Within rev-vdW-DF2, rhombohedral BaRh2Zn (R-3m, no. 166) is found to have an energy of formation of -0.3 eV per atom.